DFT results

DFT (PBE) gives the Zn-Al compound ZnAl₄ in Ccce (remark: doubtful: the k-mesh, or the interpolation on it, may be too coarse) a density of states within about 0.2 eV of the Fermi energy of 0.378 states/eV per atom. rSCAN gives NiFe3N in Pm-3m a density of states within about 0.2 eV of the Fermi energy of 0.702 states/eV per atom, a spin polarization ratio near the Fermi energy of -71.82 % and a maximum site-projected spin moment of 2.681 μ_B. optB88-vdW predicts that the Co-Ru compound CoRu₂ in Fm3̄m (at the lattice parameters of CoCu₂) has a density of states within about 0.2 eV of the Fermi energy of 1.536 states/eV per atom, an average v_F of 3.206 10⁵ m/s, a spin polarization ratio near the Fermi energy of -15.21 % and a maximum site-projected spin moment of 0.783 μ_B. LDA (VWN) gives AgIn in C2/m a density of states within about 0.2 eV of the Fermi energy of 0.309 states/eV per atom and an average v_F of 12.07 10⁵ m/s.